First-principles data

At the DFT (PBEsol) level, YIrAl4Si2 [P4/mmm, tetragonal] (remark: without LO-TO splitting) shows a highest zone-center phonon frequency of 475 cm-1. At the G0W0+BSE level, BN [P-6m2, hexagonal] shows a binding energy of the lowest direct exciton of 0.833 eV, an energy of the lowest bright exciton of 5.162 eV and a refractive index at 589 nm with excitons of 2.128. Experiment gives BN (hexagonal, P63/mmc) an exciton binding energy of 130 meV. Experiment gives BN (zinc blende, F-43m) a refractive index of 2.1 (300 K, infrared). At the PET-OMat-S (machine-learned potential) level, B1 TaC (ε_biax = -1.5% in the (110) plane) shows a lowest optical phonon at the zone centre (negative if imaginary) of 517.4 cm⁻¹. At the EAM (force field) level, TaFePtPd [I-4m2, tetragonal] ((001) plane strained biaxially by +2%, remaining dimensions unchanged) (remark: doubtful: it relaxed to a cell whose proportions differ from the given one's by over 8%) shows a lowest optical phonon at the zone centre (negative if imaginary) of 115.9 cm⁻¹. According to OFR2, RuNiCuAl2 [I4mm, tetragonal] (-1.2% strain applied along the [110] axis) has a density of states within about 0.2 eV of the Fermi level of 0.434 states/eV per atom. At the DFT (r2SCAN) level, MgGa2GeO6 [R3, rhombohedral] shows a lowest optical phonon at the zone centre (negative if imaginary) of 173.5 cm⁻¹, a mean electronic relative permittivity of 3.731, a long-wavelength refractive index (mean over directions) of 1.931 and a birefringence (extraordinary less ordinary index) of -0.026. According to PET-OMAD-S (machine-learned potential), Rb2Sb2STe3 [P1, triclinic] has an elastic Debye temperature of 113.0 K. At the hybrid DFT (HSE06) level, Y4AgZn [P4/mmm] shows a lowest optical phonon at the zone centre (negative if imaginary) of 54.56 cm⁻¹.